{"compound": "SrMo2O7", "space_group": "Cmme, no. 67", "method": "r²SCAN", "net magnetic moment μ [μB per atom]": 0.00}